Simulation summary

r2SCAN+U run on monoclinic LaMnTeO6 [C2/c] finished: field gradient Vzz (La) = -11.6 ×10²¹ V/m², field gradient's asymmetry (La) = 0.23, quadrupole coupling size (La) = 57.9 MHz, highest NQR line (La) = 12.4 MHz, field gradient Vzz (Mn) = -4.89 ×10²¹ V/m², field gradient's asymmetry (Mn) = 0.43
r²SCAN run on rhombohedral Mg2Co3P [R-3m] finished: field gradient Vzz (Mg) = -1.37 ×10²¹ V/m², field gradient's asymmetry (Mg) = 0.00, quadrupole coupling size (Mg) = 6.58 MHz, highest NQR line (Mg) = 1.97 MHz, field gradient Vzz (Co) = -3.42 ×10²¹ V/m², field gradient's asymmetry (Co) = 0.24
r²SCAN run on monoclinic NaVF6 [C2/m] finished: field gradient Vzz (Na) = -0.047 ×10²¹ V/m², field gradient's asymmetry (Na) = 0.78, quadrupole coupling size (Na) = 0.119 MHz, highest NQR line (Na) = 0.065 MHz, field gradient Vzz (V) = -0.068 ×10²¹ V/m², field gradient's asymmetry (V) = 0.03
r²SCAN run on delafossite YCuO2 [R-3m] finished: field gradient Vzz (Y) = 11.8 ×10²¹ V/m², field gradient's asymmetry (Y) = 0.00, field gradient Vzz (Cu) = -9.03 ×10²¹ V/m², field gradient's asymmetry (Cu) = 0.00, quadrupole coupling size (Cu) = 48.0 MHz, highest NQR line (Cu) = 24.0 MHz
r²SCAN run on tetragonal Zr2Ni2GaBi [I-42d] finished: field gradient Vzz (Zr) = 3.03 ×10²¹ V/m², field gradient's asymmetry (Zr) = 0.87, quadrupole coupling size (Zr) = 12.9 MHz, highest NQR line (Zr) = 3.49 MHz, field gradient Vzz (Ni) = -4.14 ×10²¹ V/m², field gradient's asymmetry (Ni) = 0.94
r2SCAN+rVV10 run on RbLi2AcI6 [R-3] finished: field gradient Vzz (Rb) = -2.43 ×10²¹ V/m², field gradient's asymmetry (Rb) = 0.00, quadrupole coupling size (Rb) = 7.83 MHz, highest NQR line (Rb) = 3.92 MHz, field gradient Vzz (Li) = 0.00 ×10²¹ V/m², field gradient Vzz (Ac) = 6.25 ×10²¹ V/m²
r2SCAN+rVV10 run on monoclinic RbKTlCl3 [P2_1/m] finished: field gradient Vzz (Rb) = -1.13 ×10²¹ V/m², field gradient's asymmetry (Rb) = 0.99, quadrupole coupling size (Rb) = 3.64 MHz, highest NQR line (Rb) = 2.09 MHz, field gradient Vzz (K) = -1.24 ×10²¹ V/m², field gradient's asymmetry (K) = 0.02
r²SCAN run on rhombohedral LaYSeS [R3m] finished: field gradient Vzz (La) = -1.68 ×10²¹ V/m², field gradient's asymmetry (La) = 0.00, quadrupole coupling size (La) = 8.36 MHz, highest NQR line (La) = 1.79 MHz, field gradient Vzz (Y) = 0.37 ×10²¹ V/m², field gradient's asymmetry (Y) = 0.00
r²SCAN run on monoclinic Zr8Co2Pt [C2/m] finished: field gradient Vzz (Co) = 5.14 ×10²¹ V/m², field gradient's asymmetry (Co) = 0.71, quadrupole coupling size (Co) = 52.2 MHz, highest NQR line (Co) = 10.6 MHz
r²SCAN run on monoclinic BaPtO3 [C2/m] finished: field gradient Vzz (Ba) = 9.24 ×10²¹ V/m², field gradient's asymmetry (Ba) = 0.09, quadrupole coupling size (Ba) = 52.7 MHz, highest NQR line (Ba) = 26.4 MHz
r²SCAN run on cubic V6AlSn [Pm-3] finished: field gradient Vzz (V) = 1.70 ×10²¹ V/m², field gradient's asymmetry (V) = 0.95, quadrupole coupling size (V) = 2.14 MHz, highest NQR line (V) = 0.414 MHz, field gradient Vzz (Al) = 0.46 ×10²¹ V/m², field gradient's asymmetry (Al) = 0.00
r²SCAN run on monoclinic Ta4CSe5 [C2/m] finished: field gradient Vzz (C) = -1.32 ×10²¹ V/m², field gradient's asymmetry (C) = 0.40